compound & case & theory & remark & ¹⁷O C_Q [MHz] & electric-field-gradient (EFG) asymmetry η \\
\hline
amorphous InGaZnO4 & O atom (bonded to 1 In, 1 Ga and 1 Zn; 3.19 Å from the defect) at interstitial H (charge -1; as H on metal; nearest metals Zn at 1.7 Å, Zn at 1.7 Å, Zn at 2.6 Å, Zn at 2.8 Å and Zn at 3.3 Å) & r2SCAN & such values missed their lab check; a learned potential made the glass; usually not the lowest form at this charge; includes a lasting rearrangement of the glass & 4.50 & 0.29 \\